Simulation summary

Task: estimate the r2SCAN result for Ag3RhBr6 in No. 14.
Answer: E_f -0.47 eV atom⁻¹